Calculated properties

Task: estimate the r²SCAN result for hexagonal NbFe$_{2}$Rh$_{3}$ [P$\bar{6}$2m].
Answer: ΔH$_{f}$ -0.18 eV atom⁻¹

Task: estimate the r²SCAN result for LiMnTe2 [Pnnm].
Answer: ΔH$_{f}$ -0.72 eV atom⁻¹

Q: What does r²SCAN give for ZnPd2SiO5 [P4/nmm]?
A: The ΔH$_{f}$ is -1.43 eV atom⁻¹.

Task: estimate the r2SCAN+rVV10 result for dry ice (carbon dioxide).
Answer: ΔH$_{f}$ -1.38 eV atom⁻¹

Task: estimate the r2SCAN+rVV10 result for monoclinic GaNbMoO$_{7}$ [P2$_{1}$/c].
Answer: ΔH$_{f}$ -2.35 eV atom⁻¹

Task: estimate the r2SCAN+rVV10 result for triclinic AgInO(AsO$_{4}$) [P$\bar{1}$].
Answer: ΔH$_{f}$ -1.26 eV atom⁻¹

Task: estimate the r²SCAN result for hexagonal Ti$_{2}$Ga$_{2}$N [P$\bar{6}$m2].
Answer: ΔH$_{f}$ -1.01 eV atom⁻¹

Q: What does r²SCAN give for triclinic TiMn$_{3}$Si$_{8}$B$_{48}$ [P1]?
A: The ΔH$_{f}$ is -0.09 eV atom⁻¹.

Q: What does r2SCAN+rVV10 give for triclinic MoNSeO$_{7}$ [P$\bar{1}$]?
A: The ΔH$_{f}$ is -1.11 eV atom⁻¹.

Task: estimate the r²SCAN result for orthorhombic SrLaCuN$_{2}$ [Cmcm].
Answer: ΔH$_{f}$ -0.96 eV atom⁻¹

Task: estimate the r2SCAN+U result for NaYVO4 [P-421m].
Answer: ΔH$_{f}$ -2.96 eV atom⁻¹

Task: estimate the r²SCAN result for hexagonal ScRuAs [P$\bar{6}$2m].
Answer: ΔH$_{f}$ -1.06 eV atom⁻¹

Task: estimate the r²SCAN result for orthorhombic Be$_{2}$AlPN$_{4}$ [Pnma].
Answer: ΔH$_{f}$ -1.25 eV atom⁻¹

Task: estimate the r2SCAN+rVV10 result for monoclinic Zn$_{2}$Nb$_{2}$Se$_{5}$ [P2$_{1}$/c].
Answer: ΔH$_{f}$ -0.86 eV atom⁻¹

Task: estimate the r²SCAN result for GaSi3N5 [Pna21].
Answer: ΔH$_{f}$ -1.09 eV atom⁻¹

Q: What does r²SCAN give for monoclinic Ca$_{2}$RhSi [Cc]?
A: The ΔH$_{f}$ is -0.68 eV atom⁻¹.